crystal, symmetry, system, method, E_strain [meV/atom], shear stress [GPa]
FeNi5, "Pmmm, #47", strained +1.12% in shear between [001] and [010], MACE-MPA-0 (machine-learned potential), 0.581, 1.501